Simulation summary

Calculations on In5NiCo4 [#123] with r²SCAN yield a shortest Co–In distance of 2.69 Å and a shortest Ni–In distance of 2.70 Å. With r2SCAN+rVV10, we obtain for C20H18N2O6 [P-1] a K_0 of 14 GPa.